Simulation summary

When the (11-20) BaNiGe2 surface (R-3m) (8.1 Å thin film) is calculated with v2-sregTM, the work function is 3.10 eV.